Simulation summary

Q: What does r2SCAN give for the (112̄0) facet of Ru₆Pt (space group R3̄m) (5.4-Å-thick slab)?
A: The surface formation energy is 2.84 J/m^2.

Task: estimate the r2SCAN result for Yb₈AlPt₇Bi₈ (space group Fmm2) (dopants close together).
Answer: shortest Al–Al distance 4.781 Å

Q: What does vdW-DF-C09 give for the (001) facet of CaIrIn₂ (space group Cmcm) (8.0-Å-thick slab)?
A: The calculated energy band gap is 0.00 eV.

Task: estimate the SevenNet-l3i5 (machine-learned potential) result for MnCu₃O₄ (space group Fmmm).
Answer: cell volume per atom 11.6 Å3/atom

Q: What does PBEsol+DMFT give for the (001) facet of manganous carbonate (MnCO₃) (space group P2/c) (11.6-Å-thick slab) (remark: not the ground state)?
A: The long-time d-shell moment in the paramagnet (maximum over sites) is 4.882 μ_B and the largest instantaneous d-electron local moment is 4.894 μ_B.

Q: What does HISS+SOC give for a neutral sulfur monovacancy (site 2 of 8) in a sheet of TiMo₄S₈Se₂ (30-atom supercell)?
A: The calculated E_LUMO − E_HOMO is 0.152 eV.

Q: What does r²SCAN+SOC give for neutral nitrogen at an interstitial site in ordered W₀.₅Mo₄.₅Ge₃ (space group C2) (relative to the pure elements, supercell of 32 atoms) (remark: doubtful: it includes the strain energy of another functional's geometry)?
A: The E_form is 1.52 eV.

Q: What does HSE06 give for a neutral indium monovacancy (9-fold site) in PtIn₅ (space group I4/mcm) (24-atom supercell) (remark: doubtful)?
A: The density of electronic states g(E) within roughly 0.4 eV on either side of the Fermi level is 0.291 states/eV per atom.

Task: estimate the MS-B86bl result for substitutional tellurium on the sulfur site in AgHgSBr (space group Pmma) (on 1 of 8 sublattice sites).
Answer: calculated largest spacing between adjacent energy levels near the Fermi level 1.405 eV and calculated E_LUMO − E_HOMO 1.405 eV

Q: What does HISS give for substitutional iridium on the ruthenium site in BaRuIn₃ (space group R3̄m) (on 1 of 7 sublattice sites)?
A: The density of electronic states g(E) within roughly 0.4 eV on either side of the Fermi level is 0.460 states/eV per atom.

Q: What does PBEsol give for the (112̄0) facet of Hf₂PtNiSi₂ (space group R3m) (4.2-Å-thick slab)?
A: The CBM depth below vacuum is 3.86 eV.

Q: What does PET-OMAD-S (machine-learned potential) give for In7GaAl2P6As4 (space group C2)?
A: The cell volume per atom is 24.9 Å3/atom.

Q: What does HSE03 give for neutral interstitial silicon in Y₂Ir₄GeSi₃ (space group P4̄m2) (30-atom supercell)?
A: The density of electronic states g(E) within roughly 0.4 eV on either side of the Fermi level is 0.328 states/eV per atom.

Task: estimate the r2SCAN result for a thin film exposing the (100) face of TiNiSi₂ (thickness ≈ 11 Å, indices referred to the ordered cell, Ta substituted for the outermost Ti).
Answer: density of electronic states g(E) within roughly 0.2 eV on either side of the Fermi level 0.601 states/eV per atom

Q: What does LDA give for a neutral Se vacancy (site 1 of 5) in ZrPt3Se5Te3 (space group P3m1) (36-atom cell, from the pure elements) (remark: doubtful: it includes the strain energy of another functional's geometry)?
A: The E_form is 2.00 eV.

Task: estimate the HSE06 result for the (110) facet of YbPb (space group P4/mmm) (7.5-Å-thick slab).
Answer: calculated energy band gap 0.00 eV